Calculated properties

| Formula | Symmetry | System | Theory | Ionization potential [eV] | experiment |
|---|---|---|---|---|---|
| GeSi5 | Imm2 | (010) surface, 17.4 Å film, hydrogen-capped | DFT (r2SCAN) | 4.68 | - |
| Sn₃Se₂S₄ | - | 2D sheet | DFT (PBE) | 6.51 | - |
| silica | - | slab cut parallel to the (0001) plane, approximately 9 Å thick, with Se on the outermost O sites | DFT (PBE) | 6.45 | - |
| chromium silicon telluride | R3̄ | 2D sheet, 2L | DFT (r2SCAN) | 5.20 | - |
| CsGeBr2Cl | Cm | (010) surface, 4.0 Å film | BLYP | 5.74 | - |
| ScIn₂N₃ | Cmc2₁ | (100) facet, 16.0 Å thin film | DFT (LDA) | 5.76 | - |
| HfZr2Se6 | R-3 | sheet, 1 layer | PBE+D3(BJ) | 5.50 | - |
| KF | - | (001) film, about 14 Å thick, with Rb for the outermost K | DFT (PBE) | 5.41 | - |
| monoclinic hafnium oxide | - | (001) facet, 13.2 Å thin film | DFT (PBE) | 7.04 | - |
| TiSiC₂ | R3m | (112̄0) facet, 7.9 Å thin film | DFT (PBEsol) | 4.30 | - |
| Cd2HgSeTe2 | P3m1 | (11-20) surface, 9.0 Å film | DFT (r2SCAN) | 5.48 | - |
| zinc-blende cadmium sulfide | - | (110) facet, 14.4 Å thin film | HSE06@PBE | 6.62 | CdS (phase not stated): ionisation energy 6.7 eV (single crystal, (110) face, 1x1 surface) |